crystal & symmetry & functional & remark & alloy formation enthalpy from the Pm-3m parent compounds ZrCo2Al and ScCo2Al [meV atom⁻¹] \\
\hline
Zr3ScCo8Al4 & Pm-3m, #221 & DFT-HSE06 & doubtful: the reference from which the result counts may be unsound & -46.50 \\